Computed values

With EAM (force field), we obtain for Fe2CoPt3Ni2 [Cmmm] a wavenumber of the lowest-lying optical phonon at the Brillouin zone centre (negative if imaginary) of 63.57 cm^-1.

With DFT (LDA), we obtain for trigonal S1 Se1 Zr1 [P3m1, #156] a m_e* of 0.49 m0.

With PBEsol0, we obtain for perovskite sodium magnesium trifluoride [Pnma, #62] a calculated band gap E_g of 10.02 eV.

With DFT (PBE), we obtain for orthorhombic N3 Nb1 Ti1 V1 [Imm2, #44] a magnetic moment of 0.11 μB per atom.